* Sc2ZrTaOs4 (space group P4/mmm), (001) surface: r²SCAN surface energy 3.11 J/m²
* Cd6TiO8(210) surface (space group Fm-3m, No. 225): r²SCAN surface energy 1.03 J/m²
* Ca9As2Se6(2-1-11) surface (space group P-31m, No. 162): r²SCAN surface energy 0.63 J/m²
* SrCaLaBiO6 (space group Pc), (001) surface: r²SCAN (remark: may be polar) surface energy 1.25 J/m²